Electrons in NaScSi2O6 in C2/c was studied in r²SCAN+SOC (remark: The electrons are so heavy that they may hop rather than move in bands, which the calculation assumes), where its 900 K Seebeck coefficient when doped to 1e+18 carriers per cubic centimeter equals -843 μV K⁻¹, its 900 K Seebeck coefficient when doped to 1e+19 carriers per cubic centimeter equals -645 μV K⁻¹, its 900 K Seebeck coefficient when doped to 1e+20 carriers per cubic centimeter equals -446 μV K⁻¹ and its 900 K Seebeck coefficient when doped to 1e+21 carriers per cubic centimeter equals -246 μV K⁻¹.